Computed values

r²SCAN+D3(BJ) gives Bi1 K4 Sb1 Zn1 [#160] a mean atomic volume of 42.5 Å^3/atom. PBEsol gives PbGe2Te3 [Cm] a mean atomic volume of 28.8 Å^3/atom. PET-MAD-S 1.6 (machine-learned potential) gives Na1 Sb1 Te2 [#12] a mean atomic volume of 31.8 Å^3/atom. r²SCAN+D4 predicts that CsRbCaH4 [I4mm] has a mean atomic volume of 22.0 Å^3/atom.